Computed values

crystal; symmetry; theory; result
half-Heusler ZrIrAs; F-43m; r²SCAN; highest polar LO phonon frequency 238 cm⁻¹
NiIrF6; R-3, rhombohedral; r2SCAN+U; "E above hull 0.0 meV/atom; mass per unit volume 6.25 g/cm3"
Ba2Si5N8; Pmn21, orthorhombic; r²SCAN; "refractive index for polarisation parallel to the a-axis 2.144; refractive index n_b (E ∥ b) 2.156; refractive index n_c (E ∥ c) 2.138"
Sr2PbZrO6; P21/c, monoclinic; r²SCAN; "F_vib(50 K) 53 meV/atom; F_vib(100 K) 50 meV/atom; F_vib(200 K) 38 meV/atom; F_vib(298 K) 17 meV/atom; F_vib(600 K) -86 meV/atom; F_vib(1000 K) -279 meV/atom"